Simulation summary

Task: estimate the rev-vdW-DF2 result for the reaction Ru(dmbd)(CO)3* → Ru(CO)3* + dmbd* on Ru(10-15) precovered with 5.9 NH per nm² (1.69 nm² cell, dmbd: 2,3-dimethylbutadiene) (remark: the layer rearranges into a higher form than its reference, and a lower one may exist; the search may have missed a lower arrangement of the layer).
Answer: stretched Ru-C bond length in the TS geometry (bond breaking) 3.40 Å, magnitude of the imaginary frequency at the transition state in the rigid-slab approximation 28 cm^-1, transition-state net Bader charge of the adsorbate -1.14 e and ΔZPE‡ (forward) -0.08 eV